Computed values

According to DFT (PBE), Ga3AlO6 (space group Cm) (+3.6% uniaxial strain along [100], other dimensions held) (remark: doubtful) has a hole effective mass (harmonic mean over directions) of 3.767 m0.
At the PBEsol+D3(BJ) level, Al2AsSb (space group R3m) shows a hole effective mass (harmonic mean over directions) of 0.209 m0.
According to DFT (PBE), AlB$_2$N$_2$P (space group P3m1, No. 156) has a hole effective mass (harmonic mean over directions) of 0.376 m0.
According to PBEsol+D3, Cs$_2$PbO$_3$ (space group Cmc2$_1$, No. 36) (pressure: 4 GPa) (remark: doubtful) has a hole effective mass (harmonic mean over directions) of 2.290 m0.
According to DFT (PBEsol), a freestanding sheet of Hf$_2$Pt$_2$Se$_3$S$_5$ has a hole effective mass (harmonic mean over directions) of 0.273 m0.
According to DFT (PBE), Rb$_2$SnF$_6$ (space group P$\bar{3}$, No. 147) (applied [0001]–[1$\bar{1}$00] shear of +1.8%) (remark: doubtful) has a hole effective mass (harmonic mean over directions) of 8.617 m0.
At the DFT (PBEsol) level, Mg$_2$Zn$_2$S$_3$Se (space group P3m1, No. 156) shows a hole effective mass (harmonic mean over directions) of 0.411 m0, a Hill shear modulus of 23.12 GPa, a Young's modulus (Voigt–Reuss–Hill average) of 61.86 GPa, a single-crystal elastic constant C11 of 97.89 GPa and a single-crystal elastic constant C12 of 51.03 GPa.
At the PBE+D3(BJ) level, HgBe$_3$S$_4$ (space group P3m1, No. 156) shows a hole effective mass (harmonic mean over directions) of 0.698 m0.
Experiment gives unstrained SiC (4H, P63mc) a hole mass of 1 m_e (300 K). According to DFT (PBE), 4H-SiC (+1.6% (11$\bar{2}$0) biaxial strain, out-of-plane dimension fixed) has a hole effective mass (harmonic mean over directions) of 0.704 m0.
At the DFT-LDA level, YScSi$_2$O$_7$ (space group C2, No. 5) (-0.75% (001) biaxial strain) shows a hole effective mass (harmonic mean over directions) of 2.433 m0.
According to DFT (PBEsol), Hf$_3$ZrO$_8$ (space group Pmm2, No. 25) (+1.5% (100) biaxial strain) has a hole effective mass (harmonic mean over directions) of 1.191 m0, an E$_{strain}$ of 4.150 meV/atom and a ⟨σ$_∥$⟩ (tension positive) of 4.239 GPa.
According to rev-vdW-DF2, AlB$_7$P$_8$ (space group Pmm2, No. 25) (remark: doubtful: the gap is so narrow that the bands may be inverted) has a hole effective mass (harmonic mean over directions) of 0.445 m0.